formula & case & theory & remark & result \\
\hline
amorphous InGaZnO$_4$ generated with a cooling rate of 270 K/ps & Ga atom (bonded to 4 O at 1.84 to 1.91 Å), sample 3, generated by quenching, no defect introduced & DFT (r2SCAN) & such values missed their lab check; a learned potential made the glass & ⁷¹Ga quadrupolar coupling constant C_Q 13.5 MHz; EFG tensor asymmetry 0.45 \\
Ga$_2$O$_3$ (amorphous) & Ga atom (bonded to 4 O; 2.94 Å from the defect) at interstitial H (charge -1; as a hydroxyl; nearest metals Ga at 2.4 Å, Ga at 2.5 Å, Ga at 2.5 Å, Ga at 2.6 Å and Ga at 2.9 Å) & LAK on r2SCAN geometries & such values missed their lab check; a learned potential made the glass; metals trap two of the electrons, and in HSE06 such forms are almost never as stable as charge +1 & ⁷¹Ga quadrupolar coupling constant C_Q -15.0 MHz \\
amorphous oxide with a metal composition of In:Ga:Zn = 1:1:2 & Ga atom (bonded to 4 O; 3.16 Å from the defect) at interstitial H (charge +1; as a hydroxyl; nearest metals Ga at 2.4 Å, Zn at 2.5 Å, Ga at 3.2 Å, In at 3.3 Å and In at 3.6 Å) & DFT (r2SCAN) & such values missed their lab check; a learned potential made the glass & ⁷¹Ga quadrupolar coupling constant C_Q 21.5 MHz; EFG tensor asymmetry 0.51 \\